Calculations on Sc4Ir3Ag(11-20) surface in R-3m, #166 (6.8 Å film) with DFT-r2SCAN yield a density of states N(E) averaged over approximately E_F ± 0.2 eV of 0.638 states/eV per atom.

Calculations on Pb substituting for Ru in RuTlF6 in R-3 (1 in 4) with DFT-r2SCAN yield a lattice constant a of 5.487 angstrom, a unit cell dimension c of 15.88 angstrom, an avg. dopant–NN distance (6 neighbors) of 2.080 angstrom and a ΔV/V (per-atom volumes) of 1.276 %.